First-principles data

DFT-r2SCAN run on alpha-SeO2 finished: high-frequency dielectric constant ε∞ (r2SCAN) = 3.92